Simulation summary

CH$_{3}$N(CH$_{2}$)CH$_{3}$ adsorbed on the Co(0001) surface | RPBE//rev-vdW-DF2 (remark: the same calculation in rev-vdW-DF2 missed its lab check) | ΔE$_{form}$ with CH$_{4}$, NH$_{3}$ and H$_{2}$ gases as the energy reference: 3.85 eV
the gas-phase reaction ReCp(CO)2(CNMe) → ReCp(CO)2 + CNMe, CNMe: methyl isocyanide | r2SCAN-D4//PBE0-D3(BJ) (remark: not checked against measurements) | bond-breaking enthalpy at 298 K: 300.7 kJ/mol